{"formula": "Bi₂AlS₄I", "sg": "C2/m, monoclinic", "xc": "r²SCAN+rVV10", "field gradient Vzz (Bi) [×10²¹ V/m²]": -21.0, "field gradient's asymmetry (Bi)": 0.81, "quadrupole coupling size (Bi) [MHz]": 214, "highest NQR line (Bi) [MHz]": 33.7, "field gradient Vzz (Al) [×10²¹ V/m²]": -2.69, "field gradient's asymmetry (Al)": 0.29}
{"formula": "intermetallic Sc₂AgAl₂", "sg": "C2/m, monoclinic", "xc": "r2SCAN meta-GGA", "field gradient Vzz (Ag) [×10²¹ V/m²]": 10.9, "field gradient's asymmetry (Ag)": 0.09}
{"formula": "Hf2Zr6Fe", "sg": "P-62m", "xc": "r2SCAN meta-GGA", "field gradient Vzz (Hf) [×10²¹ V/m²]": -5.15, "field gradient's asymmetry (Hf)": 0.07, "quadrupole coupling size (Hf) [MHz]": 420, "highest NQR line (Hf) [MHz]": 89.9, "field gradient Vzz (Fe) [×10²¹ V/m²]": 6.95, "field gradient's asymmetry (Fe)": 0.01}
{"formula": "Gd₃VO₇ (gadolinium vanadium oxide)", "sg": "C222₁, orthorhombic", "xc": "r2SCAN meta-GGA", "field gradient Vzz (V) [×10²¹ V/m²]": 4.44, "field gradient's asymmetry (V)": 0.30, "quadrupole coupling size (V) [MHz]": 5.58, "highest NQR line (V) [MHz]": 1.18}